Computed values

the 180° domain wall on (110) in polar orthorhombic (Pca21) HfO2, with the tetragonal pattern kept and the polar layers in register | HSE06 on r²SCAN+rVV10 geometries (remark: not checked against measurements) | areal energy density of the domain wall 350.4 mJ/m² | areal energy barrier for the whole domain wall to move by one step, oxygen not leaving its cation tetrahedron 66.8 mJ/m²